Calculations on an O atom (neighbours Zn at 1.90 Å (which has 4 O), In at 2.08 Å (4 O), In at 2.18 Å (5 O); 2.62 Å from the defect) at interstitial H (charge -1; as H on metal; nearest metals In at 1.9 Å, In at 2.1 Å, Ga at 3.1 Å, Ga at 3.1 Å and Zn at 3.4 Å) in underdense amorphous InGaZnO₄ of density 5.24 g/cm³ with LAK ΔSCF on r2SCAN geometries (remark: not checked against measurements; a learned potential made the glass; usually not the lowest form at this charge; without the cell's charged background, about 0.2 eV higher per unit of positive charge) yield a core-level O 1s binding-energy shift (relative to its element's mean in the defect-free film) of -1.05 eV.
With r2SCAN ΔSCF, we obtain for an O atom (neighbours Ga at 1.90 Å (which has 4 O), Ga at 1.92 Å (5 O), In at 2.07 Å (5 O)) in amorphous In-Ga oxide (In:Ga = 1:1) (defect-free, quenched sample 1) (remark: not checked against measurements; a learned potential made the glass) a core-level O 1s binding-energy shift (relative to its element's mean in the defect-free film) of 0.00 eV.
Calculations on an O atom (bonded to 2 Hf at 2.08 to 2.14 Å and 1 Ti at 2.08 Å; 2.5 Å from the defect's centre; 2.0 Å into the monoclinic HfO2(010) from the electrode's outer plane) at an O vacancy (2.0 Å into the monoclinic HfO2(010) from the electrode's outer plane) in a stack of monoclinic HfO2(010) between TiN(001) electrodes with 3.7 more O per nm² with r2SCAN ΔSCF (remark: atoms' shifts narrowly missed their lab check; one small model of the interface; a lower structure may be missing; the shift's zero is unsure by a few tenths of an eV) yield a core-level O 1s binding-energy shift (relative to the mean line 3 to 5.5 Å from the metal in the monoclinic HfO2(010) without the defect) of -0.43 eV.
With HSE06 ΔSCF on r2SCAN geometries, we obtain for the carbon–oxygen complex (C_{N}–Oᵢ) in beta-trisilicon tetranitride (charge -1, on the N site with 3 Si at 1.73 to 1.74 Å, atom: O with 1 C at 1.49 Å and 1 Si at 1.87 Å, part of the defect) (remark: such values missed their lab check) a core-level O 1s binding-energy shift (relative to O on N's site at charge +1) of -4.37 eV.
Calculations on an O atom (in C8H21HfN2O; bonded to H and Hf, and to Hf of the surface; donating an H bond to O) of the adsorbed product of the step O-Hf(NEt2)3* + H2O → O-Hf(NEt2)2(OH)* + HNEt2 (earlier: Hf(NEt2)4 binds at O-H and loses NEt2 as HNEt2) on hydroxylated monoclinic HfO2(-111), with 2.3 terminal OH and 2.3 bridging OH per nm² (coverage 0.76 per nm²) with PBEsol ΔSCF on r2SCAN+rVV10 geometries (remark: not checked against measurements; the product may have lower forms) yield a core-level O 1s binding-energy shift (relative to O bonded to 2 H in gaseous H2O) of -3.21 eV.
With HSE06 ΔSCF on r2SCAN+rVV10 geometries, we obtain for an O atom (in C4H10AlO4; bonded to O and Al) of the adsorbed product of the step O-AlMe(OiPr)* + O3 → O-Al(OiPr)(OOOMe)* (earlier: AlMe2(OiPr) monomer binds at O-H and loses Me as CH4) on OH-terminated α-cristobalite SiO₂(101) bearing 4.9 single Si–OH groups per square nanometer (adsorbate coverage of 0.61 per nm²) (remark: not checked against measurements; the product may have lower forms; less sure, as electrons probably drifted into a level that the hole pulls down) a core-level O 1s binding-energy shift (relative to O bonded to O in gaseous O3) of -3.21 eV.
With r2SCAN ΔSCF on HSE06 geometries, we obtain for an O atom (bonded to 1 H at 0.97 Å and 2 Hf at 2.18 to 2.25 Å; bonded to the added H; 1.2 Å into the amorphous HfO2 from the interface) at an O vacancy with added H (charge +3; 0.3 Å into the amorphous HfO2 from the interface) in a stack of amorphous HfO₂ film on amorphous In₃GaZn₂O₈ (remark: atoms' shifts narrowly missed their lab check; one small model of the interface; includes a wider rearrangement of the stack; atoms move off their sites; the passivant doesn't stay bonded at the defect; includes this model's interface dipole) a core-level O 1s binding-energy shift (relative to the mean line inside the amorphous In3GaZn2O8 without the defect) of 1.68 eV.
With r2SCAN ΔSCF on HSE06 geometries, we obtain for an O atom (bonded to 1 H at 0.97 Å, 1 Zn at 2.14 Å and 2 In at 2.24 to 2.34 Å; bonded to the added H; 2.3 Å into the amorphous InGaZnO4 from the interface) at a Ga vacancy with added H (charge +1; spin moment 1 μB; 2.8 Å into the amorphous InGaZnO4 from the interface) in a stack of amorphous SiO₂ film on amorphous InGaZnO₄ (remark: atoms' shifts narrowly missed their lab check; one small model of the interface; the mean of any spin-split line; includes a wider rearrangement of the stack) a core-level O 1s binding-energy shift (relative to the mean line inside the amorphous InGaZnO4 without the defect) of 1.23 eV.
With r2SCAN ΔSCF, we obtain for the oxygen–silicon complex (OAs–SiAs) in zincblende gallium(III) arsenide in F4̄3m, #216 (charge 0, atom: O with 3 Ga at 2.02 Å, part of the defect) (remark: such values missed their lab check; one k-point can split like atoms by about 0.3 eV) a core-level O 1s binding-energy shift (relative to O on As's site at charge +1) of -0.20 eV, an initial-state part of the O 1s shift (relative to O on As's site at charge +1) of -0.21 eV and a final-state (screening) part of the O 1s shift (relative to O on As's site at charge +1) of 0.01 eV.
Calculations on an O atom (of a hydroxyl; neighbours Zn at 2.16 Å (which has 5 O), In at 2.20 Å (6 O), In at 2.26 Å (6 O); H at 0.977 Å; 0.98 Å from the defect) at interstitial H (charge +1; as a hydroxyl; nearest metals Zn at 2.5 Å, Zn at 2.5 Å, In at 2.6 Å, Zn at 2.7 Å and In at 2.7 Å) in amorphous In-Ga-Zn oxide (In:Ga:Zn = 1:1:4) with r2SCAN ΔSCF (remark: a learned potential made the glass; includes a lasting rearrangement of the glass; without the cell's charged background, about 0.2 eV higher per unit of positive charge) yield a core-level O 1s binding-energy shift (relative to its element's mean in the defect-free film) of 1.44 eV.
Calculations on an O atom (bonded to S, and to Al and Ni of the surface) of intact adsorbed SO2 on clean (110) surface of NiAl (adsorbate coverage of 1.08 per nm²) with r2SCAN ΔSCF on r2SCAN+rVV10 geometries (remark: not checked against measurements) yield a core-level O 1s binding-energy shift (relative to O bonded to S in gaseous SO2, after adding the adsorbate-free surface's work function) of -4.13 eV, an initial-state part of the O 1s shift (relative to O bonded to S in gaseous SO2, after adding the adsorbate-free surface's work function) of -0.36 eV and a final-state (screening) part of the O 1s shift (relative to O bonded to S in gaseous SO2, after adding the adsorbate-free surface's work function) of -3.77 eV.
With PBEsol ΔSCF on r2SCAN geometries, we obtain for the germanium–vacancy complex (GeGa–VGa) in monoclinic gallia (charge -2, on the Ga site with 4 O at 1.84 to 1.87 Å, atom: O with 2 Ga at 1.84 to 1.93 Å and 1 Ge at 1.94 Å, 1.8 Å from the defect) (remark: such values missed their lab check) a core-level O 1s binding-energy shift (relative to the same site in the perfect crystal) of -0.99 eV and a core-level O 1s binding-energy shift (relative to the mean over O's sites in the perfect crystal) of -0.88 eV.